Computed values

## rock-salt LaS in Fm-3m
PBE results
remark: without LO-TO splitting
highest optical phonon frequency at Γ: 253 cm-1

## C$_2$Co$_3$Mg in P6$_4$22
PBE results
E$_f$: 0.06 eV atom⁻¹

## NiRh$_2$Ru in P3m1, in the RuCo$_2$Ni lattice
PBE results
mean density of states in a window of roughly ±0.2 eV centred on E$_F$: 1.167 states/eV per atom
mean magnitude of the group velocity on the Fermi surface: 3.702 10⁵ m/s

## GeO$_2$Pb in C2/m, at 3 GPa
rev-vdW-DF2 results
V/N: 15.9 Å³/atom

## MoS$_5$SeW$_2$, free-standing 2D crystal
PBE results
remark: doubtful
IP: 5.79 eV

## ordered W$_{0.5}$Mo$_{0.5}$SSe in P3m1
optB86b-vdW results
effective mass of electrons: 0.55 m₀

## O$_6$SnSr$_2$Zr in I4/m
PBEsol results
remark: doubtful
directionally averaged hole effective mass (harmonic mean): 2.369 m₀

## PbSn in R-3m, (10-10) in-plane biaxial strain of -1.5%
PBE results
a: 3.547 Å
unit-cell parameter c: 17.04 Å
ρ: 8.977 g cm⁻³
avg. NN distance r$_{NN}$: 3.422 Å
smallest first-neighbour distance of tin: 3.422 Å
distance from tin to the furthest atom in its first coordination sphere: 3.547 Å

## Co$_2$GeHfSi$_4$ in Pm
SevenNet-0 (machine-learned potential) results
V/N: 14.9 Å³/atom

## O$_2$PbZn in P4mm, [110] axis strained by +1.6%, remaining dimensions unchanged
vdW-DF-cx results
remark: doubtful: it relaxed to a cell whose proportions differ from the given one's by over 8%
total energy per atom referenced to zero strain: 2.810 meV atom⁻¹
axial stress under uniaxial loading (tensile positive): 3.657 GPa

## ordered Sn$_{0.5}$Ge$_{0.5}$ in Imm2, (001) in-plane biaxial strain of -0.5%
GFN1-xTB (tight binding) results
V/N: 28.1 Å³/atom

## Al$_4$GaInN$_6$ in Cm
PET-MAD-S 1.6 (machine-learned potential) results
Debye temperature from elastic constants: 718.7 K

## CoIrNiSi$_6$ in I4mm, (001) biaxial strain, ε$_∥$ = +3%, ε$_⊥$ = 0
PBE results
mean density of states in a window of roughly ±0.2 eV centred on E$_F$: 0.292 states/eV per atom
total energy per atom referenced to zero strain: 24.66 meV atom⁻¹
average of the two in-plane principal stresses (tension taken as positive): 8.893 GPa

## CrHfW in Imma
SevenNet-0 (machine-learned potential) results
V/N: 16.8 Å³/atom

## CdSSeSn in P4/mmm, at 3 GPa
SevenNet-0 (machine-learned potential) results
V/N: 23.2 Å³/atom

## PdSeTe in P3m1, (11-20) in-plane biaxial strain of +1%
rev-vdW-DF2 results
mean density of states in a window of roughly ±0.2 eV centred on E$_F$: 0.486 states/eV per atom
total energy per atom referenced to zero strain: 1.239 meV atom⁻¹
average of the two in-plane principal stresses (tension taken as positive): 0.864 GPa